First-principles data

clean (100) surface of TiN, reaction 2 CH3SO3* → C2H6SO3* + SO3* at a full inhibitor layer of methanesulfonic acid (bound by MeSO3H → CH3SO3* + ½ H2; 5.6 per nm²), 1.78 nm² of surface per supercell by transition-state theory on r2SCAN+rVV10 (remark: this method missed its lab check on layers' densities and losses; with estimated vibrations) → log10 of the prefactor of the forward reaction in s⁻¹ (250 °C) 13.8, log10 of the rate constant of the forward reaction in s⁻¹ (250 °C) -14.7